DFT results

Within r²SCAN, Ti₈PdAu₃ (P4/mmm, #123) is found to have a reflectivity (450 nm) of 57 %, a reflectivity (550 nm) of 59 %, a reflectivity (633 nm) of 60 % and a reflectivity (650 nm) of 60 %.
Within r²SCAN, Y₅GeP₄ (I4/m, #87) is found to have an interband contribution to ε2 at 3 eV of 7.6 and an interband contribution to ε2 at 5 eV of 8.6.
AgNiCrF₆ (P3̄1c, #163) was studied in r2SCAN+U, where its depth of the opposite-spin VBM below the overall VBM equals 0.07 eV and its absolute difference between majority- and minority-spin CBM energies equals 0.43 eV.
Within r2SCAN+rVV10, K2TlSnBr6 (P21/c) is found to have a ΔHf of -1.3 eV per atom.
CsKHgS₂ (Cmme, #67) was studied in r2SCAN+rVV10 shifted to the HSE06 gap, where its absorption threshold for vertical transitions at α = 1 μm⁻¹ equals 3.70 eV, its calculated blueshift of the absorption onset from the bandgap equals 0.47 eV, its absorption threshold for vertical transitions at α = 10 μm⁻¹ equals 3.96 eV, its direct absorption coefficient at 589 nm equals 0.00 per μm and its ideal solar cell efficiency η (thickness L = 0.5 μm, direct absorption) equals 0.6 %.
C16H20F12O4 (P-1) was studied in r2SCAN+rVV10 shifted to the HSE06 gap, where its refractive index n for 589 nm light polarised at 47° to the c axis equals 1.49, its n (λ = 589 nm, E at 32° to b) equals 1.50 and its principal refractive index at 589 nm (38° from a) equals 1.52.
K₄CdAs₂ (R3̄m, #166) was studied in r2SCAN+rVV10, where its energy above the ground-state hull equals 0.0 meV/atom, its cohesion energy equals 2.12 eV per atom and its theoretical density equals 2.64 g/cm³.
Within r2SCAN shifted to the HSE06 gap, V₄O₅(AsO₄)₂ (P1, #1) is found to have a n (λ = 589 nm, E at 47° to b) of 2.25, a refractive index n for 589 nm light polarised at 35° to the c axis of 2.37 and a n (λ = 589 nm, E at 49° to b) of 2.51.
Within r2SCAN+rVV10, RbTl₂CaCl₅ (Immm, #71) is found to have a closest Ca–Cl contact distance of 2.58 angstrom, a closest Tl–Cl contact distance of 3.08 angstrom and a closest Rb–Cl contact distance of 3.70 angstrom.
Within r2SCAN+SOC, MnFeGe (Pnma) is found to have a magneto-crystalline anisotropy energy density K_MCA of 0.72 MJ/m³, a MAE of 0.089 meV per magnetic atom, a μ₀H_K of 1.1 T, a hardness parameter κ of 0.60, a theoretical limit of the magnetic energy product (BH)_max of 496 kJ/m³ and a spin-only magnetisation of 1.58 T.
BaSr₃Nb₄O₁₂ (P4/mmm, #123) was studied in r²SCAN, where its shear modulus G equals 90.2 GPa, its tensile modulus equals 232 GPa, its lateral contraction ratio ν equals 0.29, its theoretical density equals 6.01 g/cm³, its hydrostatic bulk modulus equals 182 GPa and its universal anisotropy index A^U equals 0.35.
TlNiNpS₃ (P2₁/m, #11) was studied in r²SCAN, where its mean atomic volume equals 25 Å3/atom.
Within r²SCAN, ScPd₄Ag (C2/m, #12) is found to have a density of states at the Fermi level of 0.37 per eV per atom.
VNi2Pd (I4/mmm) was studied in r²SCAN, where its number of 3d electrons per vanadium atom in filled states equals 3.9, its occupied V 3d band center relative to the Fermi level equals -2.31 eV, its number of 3d electrons per nickel atom in filled states equals 8.8, its occupied Ni 3d band center relative to the Fermi level equals -1.91 eV, its number of 4d electrons per palladium atom in filled states equals 9.2 and its occupied Pd 4d band center relative to the Fermi level equals -4.06 eV.
Within HSE, Cs₃Ho₂YS₆ (C2/m, #12) (remark: 4f levels left out) is found to have a calculated VBM–CBM gap of 3.0 eV.
Within r2SCAN+rVV10, CaEuSe₂ (R3̄m, #166) is found to have a spontaneous magnetization of 0.75 T and a spin polarization at the Fermi level of 99 %.
Within r²SCAN, Ta₃In (P4/mmm, #123) is found to have a mean atomic volume of 19 Å3/atom.
Ir₂Ga₁₃ (P1̄, #2) was studied in r²SCAN, where its number of 5d electrons per iridium atom in filled states equals 8.0, its occupied Ir 5d band center relative to the Fermi level equals -3.41 eV, its number of 4s electrons per gallium atom in filled states equals 1.1, its occupied Ga 4s band center relative to the Fermi level equals -6.31 eV, its number of 4p electrons per gallium atom in filled states equals 1.9 and its occupied Ga 4p band center relative to the Fermi level equals -4.26 eV.
PaTeI₂ (Cm, #8) was studied in r2SCAN+rVV10, where its mean atomic volume equals 39 Å3/atom.
Si₂Te₂I (P1̄, #2) was studied in HSE, where its calculated VBM–CBM gap equals 1.9 eV.
Within r2SCAN+U shifted to the HSE06 gap, Ca₅Co₂Sc₂O₁₂ (C2, #5) is found to have a long-wavelength refractive index of 2.12, a clamped-ion dielectric permittivity ε(∞) of 4.49, a RI at 589 nm of 2.23, a Δn (long-wavelength limit) of 0.172, a 589 nm birefringence of 0.203 and an Abbe number of 13.
Within r²SCAN, Zn₅Ga₁₂Al₂ (C2/m, #12) is found to have a number of 3p electrons per aluminum atom in filled states of 2.0 and an occupied Al 3p band center relative to the Fermi level of -4.01 eV.
Within r²SCAN, monoclinic Cu₂SiS₃ is found to have a shear modulus G of 39.5 GPa, a tensile modulus of 103 GPa, a lateral contraction ratio ν of 0.31, a theoretical density of 3.99 g/cm³, a hydrostatic bulk modulus of 88.5 GPa and a universal anisotropy index A^U of 0.72. In the lab, it shows a density of 3.63 g/cm³ (low-temperature).
LaCo₂Ga₂ (I4/mmm, #139) was studied in r²SCAN, where its Bader partial charge averaged over La sites equals 1.50 e, its Bader partial charge averaged over Co sites equals -0.39 e and its Bader partial charge averaged over Ga sites equals -0.37 e.